SnInSb [P3m1, No. 156], on the lattice of AuSnSb by HSEsol -> N(E) within ~0.2 eV of EF 0.341 states/eV per atom
Hf2N [Pnnm] by rev-vdW-DF2 -> N(E) within ~0.2 eV of EF 0.403 states/eV per atom
Si3C [P-4m2, No. 115], +0.8% biaxial strain in the (001) plane by hybrid DFT (HSE06) -> N(E) within ~0.2 eV of EF 0.053 states/eV per atom
RuNbGe [P-6m2, No. 187] by SCAN -> N(E) within ~0.2 eV of EF 0.455 states/eV per atom, Fermi velocity averaged over the Fermi surface 6.157 10⁵ m/s
GaCu3Ti2 [P4/mmm, No. 123], on the lattice of Ti2Ru3Ga by DFT (r2SCAN) (remark: doubtful) -> N(E) within ~0.2 eV of EF 0.487 states/eV per atom
Pt3Rh [Pm-3m], at 6 GPa by DFT (LDA) -> N(E) within ~0.2 eV of EF 1.697 states/eV per atom, Fermi velocity averaged over the Fermi surface 3.397 10⁵ m/s
SnGe [Cm, No. 8] by v2-sregTM -> N(E) within ~0.2 eV of EF 0.102 states/eV per atom
CaYSeS [R3m], +3.6% shear strain between [0001] and [1-100] by optPBE-vdW -> N(E) within ~0.2 eV of EF 0.375 states/eV per atom, Fermi velocity averaged over the Fermi surface 5.842 10⁵ m/s, E_strain 5.657 meV per atom, shear stress 2.154 GPa